Computed values

HSE06 on r2SCAN+rVV10 geometries predicts that monolayer H-MoTe2 on a polar monolayer of CuBiP2S6 (√3×√3 on 1×1 cells, rotated by 30°, the polar layer strained to fit, the polar layer's dipole away from H-MoTe2, which lies on its side without the Cu) (remark: not checked against measurements) has a valence band offset (H-MoTe2's edge minus the polar layer's) of 1.434 eV, a valence band edge of H-MoTe2 relative to the vacuum below the polar layer of -4.927 eV, a conduction band offset (H-MoTe2's edge minus the polar layer's) of 0.120 eV and a conduction band edge of H-MoTe2 relative to the vacuum below the polar layer of -3.393 eV. HSE06 on r2SCAN+rVV10 geometries gives single-layer SnS₂ stacked on polar single-layer In₂Te₃ with the α-In₂Se₃ structure (30°-twisted 2×2-on-√3×√3 heterostructure, misfit strain in the polar layer, its octahedral side in contact, its dipole directed away from SnS₂) (remark: not checked against measurements) a VBM energy difference ΔE_VBM (SnS₂ minus polar layer) of -1.646 eV, a SnS₂ VB edge position relative to E_vac below the polar layer of -6.365 eV, a CBO (SnS₂ CBM minus polar-layer CBM) of -0.380 eV and an E_C of SnS₂ relative to E_vac on the polar-layer side of the stack of -3.933 eV. r2SCAN+rVV10 gives a ZrS₂ monolayer on a polar CuGaP₂Se₆ monolayer (√3×√3 supercell stacked on 1×1 with a 30° rotation, lattice mismatch taken up by the polar layer, whose dipole points towards the ZrS₂ on its side with Cu) (remark: not checked against measurements) a VBM energy difference ΔE_VBM (ZrS₂ minus polar layer) of -1.026 eV, a ZrS₂ VB edge position relative to E_vac below the polar layer of -7.052 eV, a CBO (ZrS₂ CBM minus polar-layer CBM) of -0.712 eV and an E_C of ZrS₂ relative to E_vac on the polar-layer side of the stack of -5.513 eV. rev-vdW-DF2 with spin-orbit coupling gives a PtS₂ monolayer on a polar CuGaP₂Se₆ monolayer (√3×√3 overlayer rotated by 30° on a 1×1 polar layer strained to match it, the polar layer's out-of-plane polarization pointing away from PtS₂, which sits on the face lacking Cu) (remark: not checked against measurements; the polarity is only the starting one, as the polar layer doesn't keep both) a VBM energy difference ΔE_VBM (PtS₂ minus polar layer) of -0.889 eV, a PtS₂ VB edge position relative to E_vac below the polar layer of -5.903 eV, a CBO (PtS₂ CBM minus polar-layer CBM) of 0.083 eV and an E_C of PtS₂ relative to E_vac on the polar-layer side of the stack of -4.335 eV.